Computed values

r2SCAN+rVV10 gives Cu$_2$NiWS$_5$ in P3, No. 143 an E$_f$ of -0.47 eV/atom.

r2SCAN gives YZrNi2Si2 in P21/m an E$_f$ of -0.86 eV/atom.

HSE06 predicts that Ca$_2$TcSiO$_6$ in P2$_1$/c, No. 14 has an E$_f$ of -2.58 eV/atom.

HSE06 predicts that La$_2$AcMnPO$_3$Se in P4/nmm, No. 129 has an E$_f$ of -2.75 eV/atom.

r2SCAN gives bismuth orthovanadate (BiVO$_4$) in C2, No. 5 an E$_f$ of -2.06 eV/atom.

r2SCAN predicts that Sr$_2$YPSe$_6$ in P$\bar{1}$, No. 2 has an E$_f$ of -1.54 eV/atom.

r2SCAN gives Ti$_{14}$SiO$_{30}$ in P$\bar{4}$2m, No. 111 an E$_f$ of -3.27 eV/atom.

HSE06 predicts that orthorhombic lanthanum rhodium oxide has an E$_f$ of -2.31 eV/atom.

r2SCAN+rVV10 predicts that BiGeTe$_3$ in R3m, No. 160 has an E$_f$ of -0.10 eV/atom.

r2SCAN+rVV10 gives Mo2Sb3P2 in Amm2 an E$_f$ of -0.29 eV/atom.

r2SCAN+rVV10 predicts that CuPb$_3$ in Cmce, No. 64 (spin-restricted) has an E$_f$ of 0.11 eV/atom.

r2SCAN gives tribarium dinitride (Ba$_3$N$_2$) in R$\bar{3}$c, No. 167 an E$_f$ of -0.50 eV/atom. In the lab, Ba3N2 (phase not stated) shows a formation enthalpy of -376.6 kJ/mol.

r2SCAN+rVV10 gives Cu$_2$MnHfS$_4$ in Pc, No. 7 an E$_f$ of -1.03 eV/atom.

r2SCAN gives Ag$_2$HfSiO$_5$ in Pnma, No. 62 an E$_f$ of -2.31 eV/atom.

r2SCAN predicts that GdGaO$_2$ in R$\bar{3}$m, No. 166 has an E$_f$ of -2.53 eV/atom.

r2SCAN gives rhombohedral arsenous iodide an E$_f$ of -0.21 eV/atom. As measured, AsI3 (R-3) has a formation enthalpy of -0.149 eV/atom (298 K).

r2SCAN+rVV10 gives ScInSe$_3$ in I4$_1$/amd, No. 141 an E$_f$ of -1.29 eV/atom.

r2SCAN+rVV10 gives PtTi$_2$Te$_4$ in Cm, No. 8 an E$_f$ of -0.75 eV/atom.

r2SCAN+rVV10 predicts that InSn in P6/mmm has an E$_f$ of 0.04 eV/atom.

r2SCAN gives Ta$_6$GeBi in P4/nmm, No. 129 an E$_f$ of -0.08 eV/atom.

r2SCAN predicts that Ti$_4$MnIn$_2$Al in P4/mmm, No. 123 has an E$_f$ of -0.30 eV/atom.

r2SCAN predicts that Ti$_4$C in Cmmm, No. 65 has an E$_f$ of -0.34 eV/atom.

r2SCAN+U gives CuCo2O3 in P63mc an E$_f$ of -1.05 eV/atom.

r2SCAN+rVV10 predicts that Ba$_5$TeS$_4$ in R$\bar{3}$m, No. 166 has an E$_f$ of -2.36 eV/atom.

r2SCAN+U predicts that La$_2$TbTiO$_6$ in P$\bar{6}$2m, No. 189 has an E$_f$ of -3.66 eV/atom.

r2SCAN gives ZnAl2S4 in Cmc21 an E$_f$ of -1.11 eV/atom.

r2SCAN gives NaSrTiRuO$_6$ in F$\bar{4}$3m, No. 216 an E$_f$ of -2.42 eV/atom.

r2SCAN gives Cu$_2$MoO$_5$ in P$\bar{1}$, No. 2 an E$_f$ of -1.39 eV/atom.

r2SCAN+rVV10 gives ScNiAg$_3$Bi$_3$ in Amm2, No. 38 an E$_f$ of -0.23 eV/atom.

r2SCAN gives ScGe$_3$N$_5$ in Pnma, No. 62 an E$_f$ of -0.54 eV/atom.

r2SCAN+rVV10 predicts that Zn$_2$S$_3$ in P2$_1$, No. 4 has an E$_f$ of -0.75 eV/atom.

r2SCAN+rVV10 gives Cs$_2$TlMnCl$_6$ in Fm$\bar{3}$m, No. 225 an E$_f$ of -1.82 eV/atom.